DFT results

r2SCAN predicts that non-crystalline In₂O₃ (pristine structure) (remark: such values missed their lab check, which had only other elements; a learned potential made the glass) has a mean absolute ¹¹⁵In quadrupolar coupling constant C_Q averaged over 7 quenched samples of 196 MHz, a mean ¹¹⁵In NQCC magnitude (C_Q, lowest of 7 quenched configurations) of 190 MHz, a mean ¹¹⁵In NQCC magnitude (C_Q, highest of 7 quenched configurations) of 203 MHz and a sample-to-sample 1σ of the mean ¹¹⁵In quadrupolar coupling strength C_Q, 7 quenched samples of 5 MHz.